PBEsol+DMFT predicts that tetragonal PtTi2ScN (space group I4/mcm) has a largest screened d-shell local moment in the paramagnetic phase of 0.114 Bohr magnetons, a largest unscreened (instantaneous) d-shell local moment of 1.567 Bohr magnetons and a m*/m_band of 1.163.
LDA gives Pb3SnS4 (space group R-3m) (at 2 GPa) a lowest zone-center optical phonon frequency (negative if imaginary) of 45.94 cm⁻¹.